Formula; Space group; Case; Theory; Remark; Result
CH3CHCH2(a) → CH2CHCH2(a) + H(a) on the Ir(100) facet; -; -; optB88-vdW//rev-vdW-DF2; not checked against measurements; reaction energy (each species adsorbed separately) -0.48 eV
zircon-type HfSiO4; -; F–P complex (FO–PSi), charge -1, spin 1/2, about C1 symmetry, nucleus: Si with 4 O at 1.66 to 1.74 Å and 1 P at 2.45 Å, 2.45 Å from the atom with the most spin; r2SCAN on HSE06 geometries; "this charge is never the stable one; the isotropic part lacks core polarization"; "isotropic ²⁹Si hyperfine coupling a -36.2 MHz; axial ²⁹Si hyperfine coupling b (A∥ = a + 2b) -4.08 MHz"
β-Ga2O3; C2/m; H–O complex (H_i–O_i), net spin 1 μB at charge +2 and 0 μB at charge +1; r²SCAN; "the pair isn't bound at some charges; such values missed their lab check"; "effective phonon energy (charge +2, along the +2/+1 configuration coordinate) 26 meV; relaxation energy (charge +1, from the geometry of charge +2) 1.54 eV; Huang Rhys factor (charge +1, from the geometry of charge +2) 36; effective phonon energy (charge +1, along the +2/+1 configuration coordinate) 39 meV; emission width at 0 K (electron capture at charge +2) 0.59 eV"
polar orthorhombic Hf0.25Zr0.75O2 (space group 29) with a cation-site Si fraction of 6.25%; -; stress-free, one quasi-random Zr23Hf7Si2O64 cell; LDA; "not checked against measurements; a more distorted form of the stress-free polar phase is lower"; mean optical permittivity 5.31
2×1-reconstructed Si0.5Ge0.5(100) with one H on each dimer atom, modified by H-to-Cl replacement at 4.9 per nm²; -; recoil ejection of GeCl from the surface, kick along the outward normal to the group GeCl as a whole, which has 2 Ge-Si and 1 Ge-Ge bonds to the surface and whose Ge lies 2.10 Å below the highest atom, 1.22 nm² cell at 0 K, one trajectory after a recoil of 7.221 eV; r2SCAN molecular dynamics; -; "greatest force pulling the GeCl back 4.02 eV/Å; rise of the GeCl at the greatest force 1.11 Å; angle of its flight from the normal (as the GeCl comes clear) 38 degrees; kinetic energy of its lateral motion (as the GeCl comes clear) 0.17 eV; kinetic energy of its rotation and vibration (as the GeCl comes clear) 0.12 eV; kinetic energy of the slab (as the GeCl comes clear) 1.02 eV"
bare NiO(100); -; reaction Ni* + 2 HCl(g) + CO(g) → Ni vacancy holding 2 H + NiCl2(CO)(g) at a top Ni atom (originally bonded to 5 O), 1.38 nm² cell; RPBE//r2SCAN+rVV10; "not checked against measurements; another spin state is close in energy"; overall reaction energy per atom removed -0.73 eV
lone Zr adatom at a step of V(110) whose edge runs along a close-packed row; -; -; r2SCAN+rVV10; -; energy at the step's foot relative to the terrace -0.649 eV
Mn diffusion along the Σ3 (112)[1-10] symmetric tilt grain boundary in fcc Cu; -; -; RPBE; the same calculation in r2SCAN missed its lab check; "activation energy including any defect formation (along [1-10]) 1.14 eV; activation energy including any defect formation (along [11-1]) 1.36 eV; activation energy in the easiest direction minus the bulk's -0.51 eV; activation energy in the easiest direction minus the bulk's, plus the segregation energy -0.60 eV"
conversion of adsorbed 1,3-cyclohexadiene into cyclo[CH2CHCHCHCHCH]* and H* on Rh(111) precovered with 7.9 CO/nm²; -; 1.01 nm² cell, chd: 1,3-cyclohexadiene; harmonic transition-state theory on r2SCAN+rVV10//rev-vdW-DF2; "the same calculation in rev-vdW-DF2 missed its lab check on clean surfaces' barriers; any barrier to entering the layer is left out; the slab's lower magnetic state isn't used"; log10 of the reaction probability per collision from the gas (300 °C, if the layer doesn't block it) 0.0
In diffusion along the Cu(111)/Ti-terminated TiN(111) coincidence interface; -; matched at 4:3 surface cells, rotated by 30°, TiN strained by -2.4% and -2.4%; PBEsol; "the same calculation in r2SCAN missed its lab check; an idealized interface; may depend on the cell's width"; energy of the In interstitial or interstitialcy above the most stable state of In there 3.53 eV
bare Si(001) slab with the (2×1) reconstruction; -; band of the Si-H stretch of SiH bonded to three Si (one mode per cell) at the reacting site after the step NH3(g) → NH2* + H* (at the two atoms of one dimer (bare Si and bare Si)), 2.4 nm² cell; r2SCAN+rVV10; "not checked against measurements; the product may have lower forms"; infrared intensity (per cell, field normal to the surface) 17 km/mol
α-Al2O3; -; Zr–H complex (Zr_Al–H_i), charge -1, spin 1/2, about C1 symmetry, nucleus: Al with 6 O at 1.85 to 2.01 Å, 3.44 Å from the atom with the most spin; HSE06; -; "quadrupole coupling eQVzz/h of ²⁷Al -5.60 MHz; field-gradient asymmetry η 0.28; net spin on the atom (in its Voronoi cell) 0.003 electrons; net s spin on the atom (in its PAW sphere) 0.002 electrons; net p spin on the atom (in its PAW sphere) 0.001 electrons; net d spin on the atom (in its PAW sphere) 0.001 electrons"